Simulation summary

A C atom (in C9H17N2O3Zr; bonded to 3 H and N; one of 4 alike) of the adsorbed product of the step O-Zr(C5H5)(NMe2)2* + O3 → O-Zr(NMe2)2(C5H5O3)* (earlier: ZrCp(NMe2)3 binds at O-H and loses NMe2 as HNMe2) on silanol-terminated SiO2 (α-cristobalite, (101) face) with 4.9 single ≡Si–OH sites per nm² (0.61 nm⁻² coverage) was studied in HSE06 ΔSCF on r2SCAN+rVV10 geometries (remark: not checked against measurements; the product may have lower forms), where its C 1s BE shift vs. C bonded to 3 H and N in ZrCp(NMe2)3(g) equals 0.04 eV.
Within RPBE ΔSCF on r2SCAN+rVV10 geometries, a C atom (bonded to 3 H and Zn, and to Mo of the surface) of intact adsorbed ZnMe2 on bare Mo(110) (coverage 0.89 per nm²) (remark: not checked against measurements; at best metastable, as a reacted form is lower) is found to have a ΔBE C 1s + φ (ref. C bonded to 3 H and Zn in gaseous ZnMe2, φ of the adsorbate-free surface) of -1.76 eV.
Within r2SCAN ΔSCF on HSE06 geometries, a C atom (bonded to 1 F at 1.42 Å and 3 Si at 1.87 to 1.89 Å; bonded to the added F; 0.9 Å into the 4H-SiC from the interface at the C face (000-1) of 4H-SiC) at a C dangling bond (backed by three Si) with added F (charge 0; 0.2 Å into the 4H-SiC from the interface at the C face (000-1) of 4H-SiC) in a stack of SiO2 on the {0001} faces of 4H-SiC (remark: atoms' shifts narrowly missed their lab check; one small model of the interface) is found to have a C 1s core-level shift relative to the mean binding energy inside defect-free 4H-SiC of 2.09 eV.
A C atom (in CH3; bonded to 3 H, and to Si of the surface) of reacted GaMe3 (split into C2H6Ga (on Ge) and CH3 (on Si)) on bare Si0.5Ge0.5(100) in the p(2×2) buckled-dimer reconstruction (0.82 nm⁻² coverage) was studied in PBEsol ΔSCF on r2SCAN+rVV10 geometries (remark: not checked against measurements; one random arrangement of the alloy; other products may be lower), where its E_B(C 1s) − E_B(C 1s, C bonded to 3 H and Ga in gas-phase GaMe3) equals -0.87 eV.
Within PBEsol ΔSCF on r2SCAN geometries, a complex of Ti at the Hf position and C at the O position in monoclinic HfO2 in P21/c (charge +2, on the O site with 3 Hf at 2.04 to 2.14 Å, atom: C with 2 O at 1.48 to 1.50 Å, 1 Ti at 1.98 Å and 2 Hf at 2.40 to 2.76 Å, part of the defect) (remark: such values missed their lab check) is found to have a C 1s binding energy minus that of interstitial carbon in charge state +4 of -5.82 eV.
Substitutional Pt in diamond (C) (charge 0, atom: C with 3 C at 1.43 to 1.53 Å and 1 Pt at 1.84 Å, 1.8 Å from the defect) was studied in PBEsol ΔSCF on r2SCAN geometries (remark: such values missed their lab check; the ground state's spin is unsure; one k-point can split like atoms by about 0.3 eV), where its ΔBE(C 1s) vs. defect-free bulk equals -1.91 eV.
Ga on Si's site next to O on C's site in 4H-SiC in P63mc (4H polytype, charge -1, on the C site with 4 Si at 1.89 Å and the Si site with 4 C at 1.89 to 1.90 Å, atom: C with 3 Si at 1.84 to 1.85 Å and 1 Ga at 1.98 Å, 2.0 Å from the defect) was studied in HSE06 ΔSCF on r2SCAN geometries (remark: such values missed their lab check), where its C 1s XPS chemical shift vs. the equivalent site in the defect-free crystal equals -0.93 eV and its C 1s BE shift referenced to the mean over C sites in the pristine host equals -0.91 eV.
Within r2SCAN ΔSCF on r2SCAN+rVV10 geometries, a C atom (in C5HF6O2; bonded to O and 2 C; one of 2 alike) of reacted hexafluoroacetylacetone (enol) (split into C5HF6O2 (on Zr) and H (on O)) on bare monoclinic-phase ZrO2 (-111) substrate (0.75 nm⁻² coverage) (remark: not checked against measurements; other products may be lower; less sure, as electrons probably drifted into a level that the hole pulls down) is found to have a core-level C 1s binding-energy shift (relative to C bonded to O and 2 C in gaseous Hhfac, a mean over 2 such atoms) of -1.47 eV and a final-state (screening) part of the C 1s shift (relative to C bonded to O and 2 C in gaseous Hhfac, a mean over 2 such atoms) of -1.57 eV.
Within r2SCAN ΔSCF on r2SCAN+rVV10 geometries, a C atom (in C5H4; bonded to H and 2 C, and to Ir of the surface; C-C 1.48 to 1.49 Å, C-surface Ir 2.08 Å; one of 2 alike) of the adsorbed product of the step C5H5* → C5H4* + H* (earlier: Cp is adsorbed alone) on bare Ir(111) (coverage 0.98 per nm²) (remark: not checked against measurements; the product may have lower forms) is found to have a core-level C 1s binding-energy shift (relative to C bonded to H and 2 C in gaseous CpH, C-C 1.35 to 1.46 Å, after adding the adsorbate-free surface's work function) of -0.93 eV, an initial-state part of the C 1s shift (relative to C bonded to H and 2 C in gaseous CpH, C-C 1.35 to 1.46 Å, after adding the adsorbate-free surface's work function) of 2.18 eV and a final-state (screening) part of the C 1s shift (relative to C bonded to H and 2 C in gaseous CpH, C-C 1.35 to 1.46 Å, after adding the adsorbate-free surface's work function) of -3.11 eV.
Within HSE06 ΔSCF on r2SCAN+rVV10 geometries, a C atom (in C5H5; bonded to H and 2 C; C-C 1.42 Å) of the adsorbed product of the step MgCp2 → Mg(C5H5)* + C5H5* on bare Si(100), with buckled dimers (p(2×2)) (coverage 0.85 per nm²) (remark: not checked against measurements; the product may have lower forms; less sure, as electrons probably drifted into a level that the hole pulls down) is found to have a shift in carbon 1s binding energy from that of carbon bonded to H, 2 C and Mg in gaseous bis(cyclopentadienyl)magnesium of -0.42 eV.
Within PBEsol ΔSCF on r2SCAN+rVV10 geometries, a C atom (in C4H10AlO; bonded to 3 H and Al) of the adsorbed product of the step AlMe2(OiPr) → AlMe(OiPr)* + Me* on pristine β-Si3N4(0001) (0.67 nm⁻² coverage) (remark: not checked against measurements; the surface is metastable, as it has a lower form; the product may have lower forms) is found to have a ΔBE(C 1s) vs. C bonded to 3 H and Al in AlMe2(OiPr)(g) of -0.69 eV.
Within r2SCAN ΔSCF on r2SCAN+rVV10 geometries, a C atom (in a molecule with no bond to the surface; bonded to 2 H and 2 C) of intact adsorbed EtCOOH on hydroxylated α-Al2O3(0001) (15.3 bridging OH/nm²) (0.73 nm⁻² coverage) (remark: not checked against measurements) is found to have a core-level C 1s binding-energy shift (relative to C bonded to 2 H and 2 C in gaseous EtCOOH) of -1.11 eV, an initial-state part of the C 1s shift (relative to C bonded to 2 H and 2 C in gaseous EtCOOH) of -0.37 eV and a final-state (screening) part of the C 1s shift (relative to C bonded to 2 H and 2 C in gaseous EtCOOH) of -0.74 eV.
Within HSE06 ΔSCF on r2SCAN+rVV10 geometries, a C atom (bonded to H and 2 C, and to Ga of the surface) of intact adsorbed acetylacetone (enol) on pristine β-Ga2O3(010) (0.73 nm⁻² coverage) (remark: not checked against measurements; the surface is metastable, as it has a lower form; at best metastable, as a reacted form is lower; a bond of the surface opens) is found to have a C 1s core-level shift (CLS) referenced to the C with H and 2 C as bonded neighbors in an isolated Hacac molecule of -0.14 eV.
A C atom (in C3H9Si; bonded to 3 H and Si; one of 3 alike) of the adsorbed product of the step SiHMe3 → SiMe3* + H* on bare Cu(111) (coverage 1.14 per nm²) was studied in PBEsol ΔSCF on r2SCAN+rVV10 geometries (remark: not checked against measurements; the product may have lower forms), where its core-level C 1s binding-energy shift (relative to C bonded to 3 H and Si in gaseous SiHMe3, after adding the adsorbate-free surface's work function) equals -1.49 eV.
Within r2SCAN ΔSCF, a complex of C at the N position and C at the N position in Al1 N1 (charge 0, atom: C with 4 Al at 1.93 to 2.00 Å, part of the defect) (remark: such values missed their lab check; less sure, as charge may have moved towards the hole) is found to have a C 1s BE shift referenced to the carbon-on-nitrogen defect with charge -1 of 2.22 eV and a final-state contribution to the C 1s core-level shift relative to C on the N site in charge state -1 of -0.69 eV.
A C atom (in C12H13Ru; bonded to H and 2 C, and to 2 Ru of the surface) of reacted (benzene)(1,3-cyclohexadiene)ruthenium (split into C12H13Ru (on Al and Ru) and H (on Ru)) on bare RuAl(110) surface (1.00 nm⁻² coverage) was studied in PBEsol ΔSCF on r2SCAN+rVV10 geometries (remark: not checked against measurements; other products may be lower), where its core-level C 1s binding-energy shift (relative to C bonded to H, 2 C and Ru in gaseous Ru(C6H6)(chd), a mean over 6 such atoms, after adding the adsorbate-free surface's work function) equals -0.76 eV.
Within HSE06 ΔSCF on r2SCAN+rVV10 geometries, a C atom (in C5H5Mg; bonded to H, 2 C and Mg; one of 5 alike) of the adsorbed product of the step O-H* + MgCp2 → O-Mg(C5H5)* + CpH on Ge(100)-(2×1) with one OH and one H coadsorbed on each dimer in a non-alternating arrangement along the row (0.78 nm⁻² coverage) (remark: not checked against measurements; the product may have lower forms) is found to have a shift in carbon 1s binding energy from that of carbon bonded to H, 2 C and Mg in gaseous bis(cyclopentadienyl)magnesium of -1.35 eV.
A C atom (in C5HF6O2; bonded to O and 2 C; one of 2 alike) of reacted hexafluoroacetylacetone (enol) (split into C5HF6O2 (on Ga) and H (on O)) on amorphous InGaZnO4 with a surface OH density of 6.9 nm⁻² (0.86 nm⁻² coverage) was studied in r2SCAN ΔSCF on r2SCAN+rVV10 geometries (remark: not checked against measurements; one small patch, and a learned potential made the glass; the surface is metastable, as it has a lower form; other products may be lower; less sure, as electrons probably drifted into a level that the hole pulls down), where its core-level C 1s binding-energy shift (relative to C bonded to O and 2 C in gaseous Hhfac, a mean over 2 such atoms) equals -1.80 eV and its final-state (screening) part of the C 1s shift (relative to C bonded to O and 2 C in gaseous Hhfac, a mean over 2 such atoms) equals -1.45 eV.
Within RPBE ΔSCF on r2SCAN+rVV10 geometries, a C atom (in CH3S; bonded to 3 H and S) of reacted MeSH (split into CH3S (on Rh) and H (on Rh)) on uncovered (111) face of rhodium (1.01 nm⁻² coverage) (remark: not checked against measurements; other products may be lower) is found to have a core-level C 1s binding-energy shift (relative to C bonded to 3 H and S in gaseous MeSH, after adding the adsorbate-free surface's work function) of -1.63 eV.
Within r2SCAN ΔSCF on r2SCAN+rVV10 geometries, a C atom (bonded to H and 2 C, and to Mg of the surface) of intact adsorbed hexafluoroacetylacetone (enol) on bare MgO(100) surface (0.71 nm⁻² coverage) (remark: not checked against measurements; at best metastable, as a reacted form is lower; a bond of the surface opens) is found to have a C 1s binding energy shift vs. C bound to H and 2 C in gaseous hexafluoroacetylacetone of -3.20 eV, an initial-state part of the C 1s shift (relative to C bonded to H and 2 C in gaseous Hhfac) of -2.09 eV and a final-state (screening) part of the C 1s shift (relative to C bonded to H and 2 C in gaseous Hhfac) of -1.11 eV.
A C atom (bonded to 3 H and C) of intact adsorbed acetic acid on bare zinc-blende ZnS(110) (0.82 nm⁻² coverage) was studied in HSE06 ΔSCF on r2SCAN+rVV10 geometries (remark: not checked against measurements), where its C 1s core-level shift with respect to C bound to 3 H and another C in gaseous AcOH equals -0.40 eV.
Within RPBE ΔSCF on r2SCAN+rVV10 geometries, a C atom (bonded to 2 H, N and C; C-N 1.45 Å, C-C 1.53 Å) of intact adsorbed Hf(NEtMe)4 on bare TiN(100) surface (0.56 nm⁻² coverage) (remark: not checked against measurements; the hole is probably overscreened in this small cell; a charge-transfer final state, so the main line may lie higher) is found to have a core-level C 1s binding-energy shift (relative to C bonded to 2 H, N and C in gaseous Hf(NEtMe)4, after adding the adsorbate-free surface's work function) of -1.29 eV.
A C atom (in C16H40N4Ta, which has no bond to the surface; bonded to N and 3 C) of reacted Ta(NtBu)(NEt2)3 (turned into C16H40N4Ta (with H from the slab, with no bond to the surface)) on Ru(0001), with a full layer of H in fcc hollows (coverage 0.63 per nm²) was studied in r2SCAN ΔSCF on r2SCAN+rVV10 geometries (remark: not checked against measurements; other products may be lower; the hole is probably overscreened in this small cell; a charge-transfer final state, so the main line may lie higher), where its core-level C 1s binding-energy shift (relative to C bonded to N and 3 C in gaseous Ta(NtBu)(NEt2)3, after adding the adsorbate-free surface's work function) equals 1.77 eV and its final-state (screening) part of the C 1s shift (relative to C bonded to N and 3 C in gaseous Ta(NtBu)(NEt2)3, after adding the adsorbate-free surface's work function) equals -0.41 eV.
A C atom (in C3H9Si; bonded to 3 H and Si; one of 3 alike) of reacted SiMe3Cl (split into C3H9Si (on O) and Cl (on La)) on bare hexagonal La2O3(0001) (coverage 0.83 per nm²) was studied in r2SCAN ΔSCF on r2SCAN+rVV10 geometries (remark: not checked against measurements; other products may be lower; a little less sure, as it converged slowly), where its C 1s binding energy shift relative to C bonded to 3 H and one Si in gas-phase SiMe3Cl equals -1.17 eV and its final-state (screening) part of the C 1s shift relative to C bonded to 3 H and Si in gaseous SiMe3Cl equals -1.11 eV.
Within r2SCAN ΔSCF on r2SCAN+rVV10 geometries, a C atom (bonded to 3 H and Si; one of 2 alike) of intact adsorbed SiMe2(NMe2)2 on hydroxylated wurtzite ZnO(0001) with a bridging OH density of 5.6 × 10¹⁴ cm⁻² (0.92 nm⁻² coverage) (remark: not checked against measurements; the slab has an unscreened polarization field; a bond of the surface opens) is found to have a C 1s CLS (ref.: C bonded to 3 H and 1 Si in BDMADMS gas) of -2.64 eV, a C 1s BE shift (initial-state only, vs. C bound to 3 H and Si in (Me2N)2SiMe2 gas) of -1.51 eV and a final-state contribution to the C 1s binding-energy shift relative to C bonded to 3 H and Si in gas-phase SiMe2(NMe2)2 of -1.13 eV.
Within PBEsol ΔSCF on r2SCAN+rVV10 geometries, a C atom (bonded to H and 2 C, and to W of the surface) of intact adsorbed Ru(EtCp)2 on uncovered (110) face of tungsten (0.88 nm⁻² coverage) (remark: not checked against measurements; partly dissociated, with a bond stretched by over 18%) is found to have a carbon 1s core-electron binding energy plus the adsorbate-free surface's work function, relative to C bonded to H, 2 C and Ru in gas-phase bis(ethylcyclopentadienyl)ruthenium(II) (1.43, 1.43 and 2.18 Å from its heavy neighbours) of -1.13 eV.
A C atom (in CH3; bonded to 3 H, and to 3 Co of the surface) of the adsorbed product of the step AlMe3 → AlMe2* + Me* on uncovered (0001) face of cobalt (1.19 nm⁻² coverage) was studied in RPBE ΔSCF on r2SCAN+rVV10 geometries (remark: not checked against measurements; the product may have lower forms), where its ΔBE(C 1s) vs. C bonded to 3 H and Al in AlMe3(g) (adsorbate-free surface work function added) equals -0.80 eV.
Within RPBE ΔSCF on r2SCAN+rVV10 geometries, a C atom (in C2H5Al; bonded to 2 H and Al, and to 3 Ta of the surface) of reacted AlMe3 (split into C2H5Al (on Ta), H (on Ta) and CH3 (on Ta)) on uncovered (110) face of tantalum (0.81 nm⁻² coverage) (remark: not checked against measurements; other products may be lower) is found to have a ΔBE(C 1s) vs. C bonded to 3 H and Al in AlMe3(g) (adsorbate-free surface work function added) of -1.27 eV.
A C atom (in C2H5Zn; bonded to 3 H and C) of the adsorbed product of the step ZnEt2 → ZnEt* + Et* on bare Ni(111) (coverage 1.20 per nm²) was studied in r2SCAN ΔSCF on r2SCAN+rVV10 geometries (remark: not checked against measurements; the product may have lower forms; the hole is probably overscreened in this small cell; a charge-transfer final state, so the main line may lie higher), where its C 1s core-level shift vs. C bonded to 3 H and C in gaseous DEZ (adsorbate-free surface work function added) equals -1.15 eV and its final-state (screening) part of the C 1s shift (relative to C bonded to 3 H and C in gaseous ZnEt2, after adding the adsorbate-free surface's work function) equals -1.77 eV.
A C atom (bonded to H and 2 C; one of 3 alike) of intact adsorbed pyridine on clean Si-Co-Si trilayer-terminated CoSi2(111) (0.91 nm⁻² coverage) was studied in RPBE ΔSCF on r2SCAN+rVV10 geometries (remark: not checked against measurements), where its core-level C 1s binding-energy shift (relative to C bonded to H and 2 C in gaseous pyridine, a mean over 3 such atoms, after adding the adsorbate-free surface's work function) equals -0.74 eV.